Calculated properties

| Compound | Symmetry | System | Functional | Remark | Result |
|---|---|---|---|---|---|
| aluminum | Fm-3m | free-standing [111] nanowire (d = 0.95 nm), 31 atoms per repeat, 300 K, current along the wire | DFT-r2SCAN | not checked against measurements | ballistic Landauer conductance at μ − EF = -0.2 eV 6.60 G₀; ballistic Landauer conductance at μ − EF = -0.1 eV 6.30 G₀; ballistic Landauer conductance at μ − EF = +0.1 eV 9.74 G₀; ballistic Landauer conductance at μ − EF = +0.2 eV 8.69 G₀ |
| Ag3 Sn1 | Pmmn | shear displacement by [100] across the (010) plane, between atomic planes 2.40 Å apart, axes b < c < a | PBEsol on r2SCAN geometries | not checked against measurements | unstable stacking-fault energy, relaxed only along the normal 423 mJ/m² |
| isolated neutral Sn–Pb atom pair | - | lowest electronic state found, head-on collision, by centre-of-mass energy | scalar-relativistic Hartree-Fock | not checked against measurements | apsis of the collision at 300 eV 1.044 angstrom; apsis of the collision at 1000 eV 0.780 angstrom; apsis of the collision at 3000 eV 0.572 angstrom |
| F_W in W(100) (site depth 3.1 Å) | - | F relaxes off the site | rev-vdW-DF2 | - | Δz of F from the topmost clean-surface atoms (positive outward) -3.10 angstrom; Δr(F) relative to the lattice site 1.02 angstrom; shortest d(F–W) 2.24 angstrom; QTAIM charge of F -0.78 e; maximum displacement of the host atoms 0.09 angstrom |
| the aqueous cleavage of the Ge-Si bond of GeH(SiH3)(OH)-SiH3 (a cluster model of SiGe) by HF | - | 3 further explicit waters, etchant at 1 mol/L, an alternative to the lowest path found, direct path with no adduct | r2SCAN-D4/SMD//B3LYP-D4 | this method missed its lab check; ωB97M-V's barriers for Ge and SiGe are far above those from measured etch rates | ΔG‡ at 25 °C (maximum rise in G from the reactants or any prior minimum) 157.5 kJ/mol |
| α-cristobalite SiO2(101) with 4.9 single silanols per nm² | - | C atom (in C3H10N, which has no bond to the surface; bonded to 3 H and N) of reacted HNEtMe (turned into C3H10N (with H from the slab, with no bond to the surface)), coverage 0.61 per nm² | r2SCAN ΔSCF on r2SCAN+rVV10 geometries | its lab check passed, but had no case like this; other products may be lower | C 1s XPS binding energy referred to the vacuum level of the surface before adsorption and calibrated to a single measured peak 292.45 eV |
| amorphous InGaZnO4 (a-InGaZnO4) | - | O atom (neighbours Zn at 1.93 Å (which has 4 O), Zn at 2.04 Å (4 O), Zn at 2.09 Å (5 O), In at 2.13 Å (5 O); 2.58 Å from the defect) at an O vacancy holding one H (charge +1; as H on metal; the missing O was bonded to 2 In, 1 Ga and 1 Zn; nearest metals Ga at 2.0 Å, In at 2.3 Å, Zn at 2.3 Å, In at 2.4 Å and Zn at 3.3 Å) | DFT-r2SCAN | not checked against measurements; a learned potential made the glass; without the cell's charged background, about 0.2 eV higher per unit of positive charge; with the core hole its sign may differ | O 1s BE shift (initial state only) vs. mean O BE of the defect-free film 0.41 eV; O 1s binding energy shift in the initial-state approximation, relative to the same atom without the defect 0.48 eV |
| w-Al0.67Sc0.33N:La with La at 4.17% of cation sites | - | stress-free, one quasi-random Al30Sc16La2N48 cell, single domain | DFT (LDA) | the same calculation in r2SCAN+rVV10 missed its lab check | piezoelectric coefficient d33 30.2 pm/V; piezoelectric coefficient d31 -11.0 pm/V; piezoelectric coefficient d15 -4.0 pm/V; d33,f (clamped film, along c) 14.61 pm/V |
| bare Mo(110) | - | Mo(CO)6 adsorbed on a full inhibitor layer of C6H6 (bound by C6H6 → C6H5* + ½ H2; 2.6 per nm²), less one molecule per cell,, 1.54 nm² cell | transition-state theory on r2SCAN+rVV10 | not checked against measurements; the adsorbed molecule has taken so much charge that it has all but reacted; with estimated vibrations | activation energy for molecular desorption from the Arrhenius equation at 250 °C 4.91 eV; log10 of the desorption prefactor of the molecularly adsorbed species in s⁻¹ at 250 °C 19.1; log10 of the first-order rate constant for molecular desorption in s⁻¹ at 150 °C -39.4; log10 of the first-order rate constant for molecular desorption in s⁻¹ at 250 °C -28.2; log10 of the first-order rate constant for molecular desorption in s⁻¹ at 350 °C -20.6 |
| the gas-phase ion-pair formation e⁻ + Al(OiPr) → Al⁺ + OiPr⁻ + e⁻ | - | - | CCSD(T)//ωB97X-D3(BJ) | not checked against measurements | thermochemical threshold Eth(0 K) 9.30 eV |
| AlN(10-10), with one F on each top Al and one H on each top N, after replacing 3.2 N per nm² by 3 F each | - | 0.93 nm² cell | HSE06//r2SCAN+rVV10 | a rebuilt layer, which a real surface needn't reach | shift of the vacuum level from the unmodified surface, relative to the potential deep in the slab 1.12 eV |
| fifth intermediate in the aqueous cleavage of the Si-N bond of Si(NH2)2F-NHSiH3 (a cluster model of silicon nitride) by HF2⁻ | - | 1 further explicit water, etchant at 1 mol/L, associative path; at this point: adduct | ωB97M-V/SMD//B3LYP-D4 | - | Wiberg bond index (WBI) for the Si-N bond to the departing group 0.33; central Si atomic charge (IAO) 1.85 e; charge of the departing N atom in the intrinsic atomic orbital basis -0.94 e |
| R3m InGaZnO4 with 25% of the Ga atoms replaced by Ce (3.1×10²¹ cm⁻³) | - | crystal with Ga and Zn in separate layers, periodic array of neutral dopants, at the undoped r2SCAN lattice, no spin-orbit coupling | LAK on r2SCAN geometries | not checked against measurements; dopant states pin the Fermi level, so the carrier count is an estimate | mean energy of the lowest majority-spin Ce f level in the conduction band (above the valence band edge) 2.68 eV; bottom of the lowest majority-spin Ce f level in the conduction band (above the valence band edge) 2.02 eV; top of the lowest majority-spin Ce f level in the conduction band (above the valence band edge) 2.80 eV; filling of the lowest majority-spin Ce f level in the conduction band 91 %; share on Ce of the lowest majority-spin Ce f level in the conduction band 86 % |
| amorphous indium gallium oxide with an atomic In:Ga ratio of 1:1 | - | O atom (bonded to 3 In; 2.71 Å from the defect) at an O vacancy holding two H (charge 0; as two H on metals; the missing O was bonded to 2 In and 1 Ga; nearest metals Ga at 1.9 Å, In at 2.1 Å, In at 2.2 Å, Ga at 3.6 Å and In at 3.7 Å) | HSE06 on r2SCAN geometries | such values missed their lab check; a learned potential made the glass | ¹⁷O QCC (C_Q) 4.69 MHz |
| Al-doped, O-deficient anatase TiO2 (4 Al_Ti + 2 V_O in 16 f.u.) | - | lowest arrangement found, stress-free, space group P-1, the ideal anatase cell's axes a ≤ b, single domain at 0 K and fixed strain | r2SCAN+rVV10 with PBEsol's Born charges and ε∞ | this method missed its lab check; a lower form of the anatase cell exists | b-axis large-signal dielectric constant κ for a ±1 MV/cm field swing 21.1; change in polarization along b on applying 1 MV/cm 1.78 μC cm⁻²; charged energy density for a b-axis field of 1 MV/cm 0.89 J/cm³ |
| Ca interstitial in a-Al2O3 | - | charge +2, mean over cells | DFT-r2SCAN | a learned potential made the glass | Ca Bader charge, transition-state configuration of migration 1.53 e; saddle-point net spin moment for migration 0 μ_B; minimum Ca–neighbour separation at the saddle point of the migration path 2.12 angstrom; strain energy of the amorphous host at the migration saddle point 4.61 eV |
| Ru(0001) fully covered with fcc-site H | - | N atom (in C2H7N, which has no bond to the surface; bonded to H and 2 C) of reacted Sn(NMe2)4 (split into C6H18N3Sn (on Ru) and C2H7N (with H from the slab, with no bond to the surface)), coverage 0.99 per nm² | r2SCAN ΔSCF on r2SCAN+rVV10 geometries | not checked against measurements; other products may be lower; a charge-transfer final state, so the main line may lie higher | N 1s binding energy shift with respect to N bound to 2 C and one Sn in gas-phase TDMASn after adding the work function of the adsorbate-free surface 0.36 eV; final-state (screening) part of the N 1s shift (relative to N bonded to 2 C and Sn in gaseous Sn(NMe2)4, after adding the adsorbate-free surface's work function) -1.30 eV |
| wurtzite AlN with Ca on 33.3% of the cation sites and V on 16.7% of the cation sites | - | stress-free, one quasi-random Al24Ca16V8N48 cell | DFT (LDA) | the same calculation in r2SCAN+rVV10 missed its lab check | thickness coupling coefficient kt² 3.5 % |
| titanium disilicide | Fddd | (131) face, outer planes as cut: TiSi2/TiSi2/TiSi2/TiSi2 at depths of 0.0/0.6/2.3/2.9 Å, axes: 4.8 × 8.3 × 8.5 Å | optB88-vdW//rev-vdW-DF2 | not checked against measurements; in this method the crystal is unstable against its neighbouring phases | surface energy 1.81 J/m2 |
| dissociative electron ionisation of an isolated POF2 molecule giving neutral PF2, O⁺ and 2 outgoing electrons | - | - | r2SCAN-D4//ωB97X-D3(BJ) | not checked against measurements | thermochemical threshold Eth(0 K) 19.01 eV |
| N2 on Rh(111) with 7.0 preadsorbed Cl atoms per nm² | - | 1.01 nm² cell | RPBE//rev-vdW-DF2 | the same calculation in rev-vdW-DF2 missed its lab check on clean surfaces; it binds differently on the clean surface | change in adsorbate binding energy from the clean surface (positive = weakened, negative = strengthened) 0.25 eV |
| 5-cation-layer free-standing (210) slab of NaCl-type MgO (Fm-3m) | - | bare | r2SCAN+rVV10 | not checked against measurements | layer-averaged bond length for cation layer 1 (layer 1 outermost, both faces averaged) 2.047 angstrom; layer-averaged bond length for cation layer 2 (layer 1 outermost, both faces averaged) 2.055 angstrom; layer-averaged bond length for cation layer 3 (layer 1 outermost, both faces averaged) 2.097 angstrom |
| cubic Laves phase YPt2 | - | r2SCAN structure | DFT-PBEsol | - | specific Sharvin conductance, (001) plane 0.429 ×10¹⁵ S/m²; specific Sharvin conductance, (110) plane 0.445 ×10¹⁵ S/m²; specific Sharvin conductance, (111) plane 0.454 ×10¹⁵ S/m² |
| freestanding Hf0.5Zr0.5O2 membrane with (010) faces and 6 cation layers, derived from the centrosymmetric Pbcn polymorph | - | indexed on a 4.9 × 5.7 × 5.2 Å cell, Hf and Zr in alternate planes, bare | HSE06 on r2SCAN+rVV10 geometries | not checked against measurements; the k-mesh can miss a band edge | ionisation energy I measured to the upper of the slab's two vacuum levels 7.98 eV; ionization energy (IE) on the side with the lower vacuum energy 7.67 eV; electron affinity χ on the side with the higher vacuum level 2.99 eV; electron affinity of the surface with the lower vacuum level 2.67 eV; computed bandgap energy (counting any surface states) 4.99 eV |
| vacancy of P beside a vacancy of P in the same plane in free-standing monolayer phosphorene | - | - | r2SCAN+rVV10 | depends on the cell's size; not checked against measurements | association energy (energy cost of separating the pair) for neutral defects 1.99 eV |
| amorphous In2O3 (a-In2O3) | - | O atom (neighbours In at 2.09 Å (which has 5 O), In at 2.13 Å (6 O), In at 2.13 Å (5 O), In at 2.58 Å (6 O); 2.78 Å from the defect) at an O vacancy holding two H (charge 0; as two H on metals; the missing O was bonded to 4 In; nearest metals In at 2.0 Å, In at 2.2 Å, In at 2.3 Å, In at 2.6 Å and In at 3.7 Å) | LAK ΔSCF on r2SCAN geometries | not checked against measurements; a learned potential made the glass | O 1s core-level binding energy shift relative to the O average in the defect-free film 0.00 eV |
| hexagonal gallium(III) nitride | - | sulfur-nitrogen pair (S_{N}–N_{i}), charge 0, Cs symmetry, local vibrational mode: the 2nd highest of 4 | DFT-r2SCAN | - | harmonic wavenumber shift Δν for ¹⁵N-for-¹⁴N substitution at the defect's nitrogen atom -21.1 1/cm |
| hydrolytic Si–O cleavage facilitated by aqueous ethylenediamine in a Si(OH)3-OSi(OH)3 cluster representing SiO2 | - | 3 further explicit waters, etchant at 1 mol/L, an alternative to the lowest path found, associative path | r2SCAN-D4/SMD//B3LYP-D4 | this method missed its lab check | ΔG‡ at 25 °C (maximum rise in G from the reactants or any prior minimum) 50.9 kJ/mol |
| cyclo-C(CH3)CH2CH2CHCH adsorbed on Pt(111) | - | - | rev-vdW-DF2 | this method missed its lab check | formation energy w.r.t. CH4(g) + H2(g) 3.86 eV |
| clean amorphous HfO2 | - | reaction [C2H6N]* + MoCl5 → Cl* + [C2H6N]MoCl4* at a full inhibitor layer of (dimethylamino)trimethylsilane (bound by SiMe3(NMe2) → SiC3H9* + C2H6N*; 0.8 per nm²), 1.19 nm² cell | r2SCAN+rVV10 | not checked against measurements; from a constrained structure, not a true saddle; one patch of a glass that a learned potential made; the true top may be higher | apparent barrier (transition state vs. separated reactants) -1.23 eV; activation energy from the adsorbed state 1.89 eV |
| Si | Fd-3m | interstitial W at the Frank partial of interstitial type, Burgers vector 1/3⟨111⟩, line along ⟨110⟩, fault plane (111), core structure: 5/7 ring, with every atom fourfold, one defect per 15.4 Å of line | HSE06 on r2SCAN geometries | not checked against measurements | thermodynamically stable defect charge state at the core, midgap Fermi level 0.00 e; equilibrium charge state q in the bulk for EF = E_VBM + Eg/2 0.00 e; (+1/0) transition level above the bulk valence band maximum for the defect in bulk material 0.37 eV |
| pseudomorphic Ir/Rh(100) | - | - | r2SCAN+rVV10 | this method missed its lab check on wetting | ΔEf (ML 1) per atom vs. unstrained bulk metal, negative for wetting 0.25 eV; formation energy per atom of monolayer 2 relative to the unstrained bulk metal 0.00 eV; formation energy per atom of monolayer 3 relative to the unstrained bulk metal 0.02 eV; change in surface free energy from the first ML at 0 K, with the metal chemical potential set to the bulk metal 0.56 J/m2; binding energy per atom of the first monolayer relative to free atoms (positive = bound) 7.33 eV; energy per atom to bury the first monolayer beneath the top substrate layer -0.31 eV |